Calculated properties

Formula	Space group	Case	Functional	Remark	Result
reactant-side complex (gas-phase insertion, NbF$_5$ + SiF$_2$ → Nb(SiF$_3$)F$_4$)	-	2S+1 = 1	PW6B95-D3(BJ)//ωB97X-D3(BJ)	not checked against measurements	enthalpy at 298 K relative to the separated reactants -50.5 kJ/mol
single Ir atom adsorbed on Cu(111) at a biaxial strain of −3%	-	-	PBEsol	the same calculation in r2SCAN+rVV10 missed its lab check on metal adatoms	adsorption energy from the free atom (negative if bound) -4.919 eV
amorphous oxide with a metal composition of In:Ga:Zn = 1:3:2	-	Ga atom (bonded to 4 O; to 5 O without the defect; 2.42 Å from the defect) at an O vacancy holding one H (charge -1; as H on metal; the missing O was bonded to 1 In and 3 Ga; nearest metals Ga at 1.8 Å, Ga at 2.2 Å, In at 2.2 Å, Ga at 2.4 Å and Ga at 3.0 Å)	LAK on r2SCAN geometries	such values missed their lab check; a learned potential made the glass; metals trap two of the electrons, and in HSE06 such forms are almost never as stable as charge +1; includes a lasting rearrangement of the glass; the sign means little, as η is near 1	quadrupole coupling C_Q of ⁷¹Ga 14.2 MHz
Lu-doped m-HfO$_2$ (P21/c), 18.8 cat% Lu, with 4.69% compensating O vacancies	-	fully relaxed, single Hf$_{26}$Lu$_6$O$_{61}$ SQS	HSE06 on r2SCAN+rVV10 geometries	not checked against measurements; the polar phase is strongly distorted; a more distorted form of the stress-free polar phase is lower	energy relative to the polar Pca21 phase -38.5 meV per formula unit
SiH(NMe2)3 adsorbed on bare cubic TaN(100), distorted	-	intact molecule, surface coverage 0.65 nm^-2	r2SCAN+rVV10	the thin slab distorts; the surface is metastable, as it has a lower form	shortest bond from adsorbate N to surface Ta 2.28 Å; shortest bond from adsorbate H to surface Ta 2.05 Å; shortest bond from adsorbate Si to surface N 1.79 Å; largest change in Si-N bond length on adsorption 0.268 Å; largest change in Si-H bond length on adsorption 0.067 Å; largest change in C-N bond length on adsorption 0.031 Å
low-density non-crystalline InGaZnO$_4$ (mass density 5.53 g/cm³)	-	O atom (bonded to 1 In, 2 Ga and 1 Zn; 2.67 Å from the defect) at an O vacancy (charge +2; the missing O was bonded to 2 In and 2 Ga; nearest metals In at 2.3 Å, Ga at 2.5 Å, In at 2.6 Å, Ga at 3.0 Å and Ga at 3.3 Å)	HSE06 on r2SCAN geometries	such values missed their lab check; a learned potential made the glass	quadrupole coupling C_Q of ¹⁷O 2.40 MHz
free-electron attachment to vapor-phase GeH$_2$(NH$_3$) releasing one hydrogen atom and leaving GeH(NH$_3$)⁻ as a loosely bound adduct of its fragments	-	-	CCSD(T)//ωB97X-D3(BJ)	not checked against measurements	thermochemical threshold energy at 0 K 2.44 eV
the reactant complex of the gas-phase abstraction Ir(EtCp)(cod) + CH3 → Ir(cyclo[C(CH2CH2)CHCHCHCH])(cod) + CH4	-	doublet; cod: 1,5-cyclooctadiene	PW6B95-D3(BJ)//ωB97X-D3(BJ)	not checked against measurements	enthalpy at 298 K relative to the separated reactants -2.6 kJ/mol
gas-phase dissociation BH3(thf) → BH2(thf) + H	-	thf: tetrahydrofuran	ωB97M-V//ωB97X-D3(BJ)	not checked against measurements	bond dissociation energy at 0 K 4.37 eV
BuOH adsorbed on bare W(110)	-	intact molecule, surface coverage 0.88 nm^-2	rev-vdW-DF2	-	shortest bond from adsorbate O to surface W 2.22 Å
amorphous In-Zn mixed oxide with a molar In-to-Zn ratio of 1:1	-	O atom (bonded to 1 In and 2 Zn; 1.58 Å from the defect) at interstitial H (charge -1; as a hydroxyl; nearest metals Zn at 2.4 Å, Zn at 2.4 Å, Zn at 2.5 Å, In at 2.7 Å and In at 3.0 Å)	HSE06 on r2SCAN geometries	such values missed their lab check; a learned potential made the glass; it may ionize in a larger cell; metals trap two of the electrons, and in HSE06 such forms are almost never as stable as charge +1	quadrupole coupling C_Q of ¹⁷O 3.98 MHz
single gas-phase pair of neutral Ne and Sn atoms	-	head-on impact, CM-frame energies, lowest electronic state obtained	scalar-relativistic ωB97M-V	not checked against measurements	distance of closest approach (at 1 eV) 2.049 Å; distance of closest approach (at 3 eV) 1.772 Å; distance of closest approach (at 10 eV) 1.480 Å; distance of closest approach (at 30 eV) 1.233 Å; distance of closest approach (at 100 eV) 0.975 Å; distance of closest approach (at 300 eV) 0.725 Å
a proton bound to O at the 180° domain wall on (100) in tetragonal BaTiO3	-	with a and b clamped to SrTiO3, charge +1, defect at (0.5, 0, 0.5) of the non-polar parent's cell, one defect per 65 Å² of wall, wall moving held flat	r2SCAN+rVV10	not checked against measurements	barrier for the same area of wall without the defect 0.296 eV
Hf$_{0.5}$Zr$_{0.5}$O$_2$, polar orthorhombic phase (Pca21)	-	in-plane cell vectors of the polar phase's (111) plane scaled by -2% biaxial strain, own orientation of lowest energy, one special quasi-random Hf$_{16}$Zr$_{16}$O$_{64}$ cell	PBEsol	not checked against measurements	shortest edge of the pseudocubic cell 5.007 Å; middle edge of the pseudocubic cell 5.019 Å; longest edge of the pseudocubic cell 5.194 Å
intermediate in the aqueous cleavage of the Zr-N bond of Zr(OH)3-NHZr(OH)3 (a cluster model of the oxidised surface of a nitride of Zr) by H3PO4	-	3 further explicit waters, etchant at 1 mol/L, a path on which the metal first binds the new group; at this point: with the bond whole and a new group other than water on the metal	B3LYP-D4/C-PCM	-	Zr-N distance (bond to the leaving group) 2.294 Å
rutile titanium dioxide	P4$_2$/mnm	Ni in an interstitial position, atoms exchanged with reservoirs of the pure elements	rev-vdW-DF2 with HSE06 band edges	a lower state may be missing; not checked against measurements	formation energy with Fermi level in mid gap 0.12 eV; most stable charge with Fermi level in mid gap 3 e
gas-phase dissociative ionization e⁻ + AlBr3(NHMe2) → AlBr3⁺ + HNMe2 + 2 e⁻	-	-	ωB97M-V//ωB97X-D3(BJ)	not checked against measurements	thermochemical threshold energy at 0 K 12.26 eV
3C-silicon carbide	F$\bar{4}$3m	substitutional vanadium impurity at the Si site, q = +1, defect density 1×10²⁰ cm⁻³, without phonon-carrier scattering	PBEsol (partly with r2SCAN force constants) + T-matrix and Boltzmann transport	the same calculation in r2SCAN missed its lab check on dopants that give free carriers; the defect's scattering is probably a little low; from a small supercell, whose images affect the defect strongly	mean phonon-defect scattering rate (2 THz) 0.20 ns⁻¹; mean phonon-defect scattering rate (3 THz) 1.1 ns⁻¹; mean phonon-defect scattering rate (4 THz) 4.2 ns⁻¹; mean phonon-defect scattering rate (6 THz) 55 ns⁻¹; mean phonon-defect scattering rate (8 THz) 120 ns⁻¹; mean phonon-defect scattering rate (12 THz) 65 ns⁻¹
amorphous oxide with a metal composition of In:Ga:Zn = 2:1:3	-	In atom (neighbours O at 2.08, 2.12, 2.18, 2.21, 2.27 and 2.29 Å; nearest metal Zn at 3.11 Å; 3.53 Å from the defect) at an O vacancy (charge +1; the missing O was bonded to 2 In and 2 Zn; nearest metals Zn at 2.0 Å, In at 2.1 Å, In at 2.4 Å, Zn at 2.8 Å and In at 3.4 Å)	HSE06 on r2SCAN geometries	a learned potential made the glass; it may ionize in a larger cell; this form is never the stable one in HSE06	net s spin on the atom (in its PAW sphere) 0.004 electrons; net p spin on the atom (in its PAW sphere) 0.000 electrons; net d spin on the atom (in its PAW sphere) 0.000 electrons
anatase-type TiO$_2$ doped with 1 Ti-site Ga and 1 O-site Cl per 16 formula units	-	relaxed to zero stress, lowest-energy configuration sampled, SG P1, axes as in ideal anatase, a ≤ b	LDA	not checked against measurements; includes local shifts around the defects	mean polar displacement of Ti along a 0.026 Å; mean polar displacement of Ti along b 0.027 Å; mean polar displacement of Ti along c 0.019 Å
Ru(acac)2(CO)2 adsorbed on Ru(0001)	-	acac: acetylacetonate	rev-vdW-DF2	-	longest C-O bond length within the adsorbate 1.36 Å; C-H bond length within the adsorbate 1.19 Å; longest Ru-C bond length within the adsorbate 2.14 Å
molybdenum	-	substitutional Ru	PBEsol	this method missed its lab check	isotropic principal value of the elastic dipole (positive if it expands the crystal) -3.2 eV
amorphous oxide with a metal composition of In:Ga:Zn = 3:1:1	-	Zn atom (neighbours O at 1.94, 2.01 and 2.05 Å; H at 1.64 Å; nearest metal In at 3.10 Å; 1.64 Å from the defect) at an O vacancy holding one H (charge -1; as H on metal; the missing O was bonded to 2 In and 2 Zn; nearest metals Ga at 1.6 Å, In at 1.6 Å, Zn at 2.1 Å, Ga at 3.2 Å and Zn at 3.4 Å)	HSE06 ΔSCF on r2SCAN geometries	not checked against measurements; a learned potential made the glass; it may ionize in a larger cell; metals trap two of the electrons, and in HSE06 such forms are almost never as stable as charge +1; without the cell's charged background, about 0.2 eV higher per unit of positive charge	core-level Zn 2p binding-energy shift (relative to its element's mean in the defect-free film) -0.21 eV
bare Pt(111)	-	MoCl5 adsorbed on a full inhibitor layer of acetylacetone (enol) (bound by Hacac → C5H7O2* + ½ H2; 2.4 per nm²), less one molecule per cell,, 1.67 nm² cell	r2SCAN+rVV10	not checked against measurements	molecular adsorption energy (negative if bound) -3.17 eV